rhombohedral Li4AgCl5 in #160, uniaxial [1-100] strain of +2%
functional: r²SCAN
lowest optical phonon at the zone centre (negative if imaginary): 19.06 cm⁻¹
mean electronic relative permittivity: 2.608
long-wavelength refractive index (mean over directions): 1.615

tetragonal ScAgF4 in #123
functional: SevenNet-0 (machine-learned potential)
lowest optical phonon at the zone centre (negative if imaginary): 66.45 cm⁻¹

tetragonal RuPd2NiGe2 in #115
functional: r²SCAN
lowest optical phonon at the zone centre (negative if imaginary): 71.86 cm⁻¹

tetragonal Cs2POF5 in #107
functional: SevenNet-l3i5 (machine-learned potential)
lowest optical phonon at the zone centre (negative if imaginary): 52.77 cm⁻¹

orthorhombic Zr4RuCu in #65, biaxial ε∥ = -0.5%, (100) plane
functional: r²SCAN
lowest optical phonon at the zone centre (negative if imaginary): 96.64 cm⁻¹

tetragonal Nb4Mo in #87, biaxial ε∥ = +1%, (001) plane
functional: r²SCAN
lowest optical phonon at the zone centre (negative if imaginary): 161.2 cm⁻¹

MnRh2Al3 in P4/mmm, -1.5% biaxial strain in the (001) plane
functional: GGA-PBEsol
lowest optical phonon at the zone centre (negative if imaginary): 126.6 cm⁻¹

trigonal CaMn2O8 in #164
functional: PET-OMat-S+D3(BJ) (machine-learned potential)
lowest optical phonon at the zone centre (negative if imaginary): 32.36 cm⁻¹

AlNbO4 in I41md, +2.25% shear strain between [001] and [100]
functional: HSE12s
lowest optical phonon at the zone centre (negative if imaginary): 96.58 cm⁻¹

orthorhombic PF3 in #40
functional: HSE06+D3
lowest optical phonon at the zone centre (negative if imaginary): 31.77 cm⁻¹

orthorhombic GeAsSe in #52
functional: PET-MAD-S 1.6+D3(BJ) (machine-learned potential)
lowest optical phonon at the zone centre (negative if imaginary): 23.41 cm⁻¹

monoclinic Rb2CuAgZn2Se4 in #12
functional: r2SCAN+D3(BJ)-ATM
lowest optical phonon at the zone centre (negative if imaginary): 17.68 cm⁻¹
mean electronic relative permittivity: 5.109
long-wavelength refractive index (mean over directions): 2.260

tetragonal Cd4S2SeTe in #121
functional: r²SCAN
lowest optical phonon at the zone centre (negative if imaginary): 45.39 cm⁻¹
mean lattice thermal conductivity at 300 K: 5.330 W/(m K)
lattice thermal conductivity across the c axis at 300 K: 5.577 W/(m K)
lattice thermal conductivity along the c axis at 300 K: 4.834 W/(m K)
mean lattice thermal conductivity at 300 K with a single isotope of each element: 5.420 W/(m K)

orthorhombic ordered Sn1.5Si1.5Pb in #38, at 1 GPa
functional: HSE06
lowest optical phonon at the zone centre (negative if imaginary): 21.65 cm⁻¹

cubic GdPd2In in #225, +2% biaxial strain in (001), no Poisson relaxation
functional: HSE06
lowest optical phonon at the zone centre (negative if imaginary): 47.19 cm⁻¹

rhombohedral CaAs2S4 in #166
functional: SevenNet-l3i5+D3(BJ) (machine-learned potential)
lowest optical phonon at the zone centre (negative if imaginary): 24.04 cm⁻¹

rhombohedral LiLa2FeO6 in #148
functional: GGA-PBEsol
remark: not the ground state
lowest optical phonon at the zone centre (negative if imaginary): 56.01 cm⁻¹

monoclinic Cs2TeBr3Cl3 in #8
functional: HSE12
lowest optical phonon at the zone centre (negative if imaginary): 18.23 cm⁻¹

MoSi2-type Zr2Pd in I4/mmm, +4.5% shear strain between [110] and [001]
functional: HSE06
lowest optical phonon at the zone centre (negative if imaginary): 102.5 cm⁻¹

cubic perovskite BaMoO3, uniaxial [111] strain of -3%
functional: SG4
lowest optical phonon at the zone centre (negative if imaginary): 132.9 cm⁻¹

TaWSe2Te2 in P-6m2
functional: rVV10
lowest optical phonon at the zone centre (negative if imaginary): 19.53 cm⁻¹

hexagonal MgHfZn4 in #191
functional: GGA-PBEsol
lowest optical phonon at the zone centre (negative if imaginary): 101.1 cm⁻¹
resistivity from phonons at 300 K (in the basal plane): 11.61 μΩ cm
resistivity from phonons at 300 K (along c): 10.06 μΩ cm
electron-phonon coupling constant λ: 0.273
electrons' mean free path at 300 K: 12.37 nm

ScAlSb2S6 in R3m
functional: PET-OMAD-S+D3(BJ) (machine-learned potential)
lowest optical phonon at the zone centre (negative if imaginary): 30.80 cm⁻¹

monoclinic Hg2Ge2P3As in #5
functional: GGA-PBEsol
lowest optical phonon at the zone centre (negative if imaginary): 34.26 cm⁻¹

MgZrFe4 in F-43m
functional: GGA-PBEsol
lowest optical phonon at the zone centre (negative if imaginary): 187.2 cm⁻¹

triclinic InSeH in #1
functional: rev-vdW-DF2
lowest optical phonon at the zone centre (negative if imaginary): -55.39 cm⁻¹

trigonal KInMo2O8 in #164
functional: SevenNet-0 (machine-learned potential)
lowest optical phonon at the zone centre (negative if imaginary): -26.48 cm⁻¹

cubic MgTiF6 in #225
functional: LDA
lowest optical phonon at the zone centre (negative if imaginary): -63.61 cm⁻¹

hexagonal Y2ScAl6 in #191
functional: GGA-PBEsol
lowest optical phonon at the zone centre (negative if imaginary): 136.6 cm⁻¹
resistivity from phonons at 300 K (in the basal plane): 22.67 μΩ cm
resistivity from phonons at 300 K (along c): 13.59 μΩ cm
electron-phonon coupling constant λ: 0.275
electrons' mean free path at 300 K: 10.01 nm

CaZnO2 in P3121
functional: MACE-MPA-0 (machine-learned potential)
lowest optical phonon at the zone centre (negative if imaginary): 34.27 cm⁻¹

CrC in Fm-3m, +1.6% biaxial strain in the (110) plane
functional: PET-OMat-S (machine-learned potential)
lowest optical phonon at the zone centre (negative if imaginary): 349.1 cm⁻¹

KGdTe2 in R-3m
functional: PET-OMat-S (machine-learned potential)
lowest optical phonon at the zone centre (negative if imaginary): 83.00 cm⁻¹